{"compound": "cobalt metaborate", "space_group": "C2/c, No. 15", "system": "spiral order, spins rotating in 90° steps", "method": "PBEsol+U", "remark": "doubtful: the run may have ended in a false, metastable or unconverged electronic or spin state", "ΔE with respect to the parallel-spin start [meV per Co atom]": 125.2}
{"compound": "SiMnSe4", "space_group": "C2/m", "system": "+0.5% biaxial strain in the (100) plane", "method": "HSE06", "net magnetization [μ_B/atom]": 0.50}
{"compound": "WV3S4Se2Te2", "space_group": "P3m1, No. 156", "method": "r2SCAN+D3(BJ)", "heat of formation [eV atom⁻¹]": -0.78}
{"compound": "tungsten telluride", "space_group": "P-6m2, No. 187", "method": "r2SCAN+rVV10", "remark": "doubtful: two programs disagree under rev-vdW-DF2", "orientationally averaged effective hole mass (harmonic average) [m0]": 1.427}